Simulation summary

At the rev-vdW-DF2 level, dissociation of adsorbed AlI$_2$ into AlI* and I* on Al-terminated NiAl(100) (remark: this method puts whole depositions too far uphill; an adsorbate has partly split) shows a ΔE of reaction with adsorbates at infinite separation of -0.54 eV. At the rev-vdW-DF2 level, the surface reaction CH$_3$C(O)CHC(CH$_2$)O_ads → CH$_2$C(O)CHC(CH$_2$)O_ads + H_ads on single-crystal Ir(100) (remark: not checked against measurements) shows a ΔE of reaction with adsorbates at infinite separation of -0.48 eV. At the rev-vdW-DF2 level, the CHCHCCHCHCHO + O → CHCHCCHCHCO + OH reaction with all species adsorbed on Rh(100) (remark: not checked against measurements) shows a ΔE of reaction with adsorbates at infinite separation of -0.46 eV. At the rev-vdW-DF2//r²SCAN+rVV10 level, the reaction O-H* + Mn(iPr-amd)2 → O-Mn(iPr-amd)* + HiPr-amd (first ligand exchange; iPr-amd = N,N'-diisopropylacetamidinato) on α-cristobalite SiO2(101) with 4.9 single silanols per nm² (1.63 nm² cell) (remark: not checked against measurements; a second program differs on some of this step's energies) shows a reaction energy after desorption of the gaseous product, relative to the separated reactants of -0.66 eV, an E$_{rxn}$ with the gaseous product still adsorbed, relative to the separated reactants of -1.42 eV and an energy needed to release the adsorbed product into the gas phase of 0.76 eV. At the optB88-vdW//rev-vdW-DF2 level, dissociation of adsorbed Si$_2$H$_6$ into SiH$_3$SiH$_2$* and H* on the Ni/Si-terminated (111) surface of NiSi at a Cp precoverage of 1.9 nm⁻² (supercell area of 1.54 nm²) (remark: not checked against measurements) shows a ΔE of reaction with adsorbates at infinite separation of -1.37 eV. According to r²SCAN+rVV10//rev-vdW-DF2, the reaction Cu(P(CH3)3)(acac)* → Cu(acac)* + P(CH3)3* on Al/Cu-terminated θ-CuAl2(101) (acac: acetylacetonate) (remark: this method puts whole depositions too far uphill) has a ΔE of reaction with adsorbates at infinite separation of -0.76 eV. At the RPBE//rev-vdW-DF2 level, the surface reaction C$_2$H$_2$* → CHC* + H* over η2-CuAl(001) (Al/Cu termination, b < c < a setting) (remark: not checked against measurements) shows a ΔE of reaction with adsorbates at infinite separation of 0.95 eV.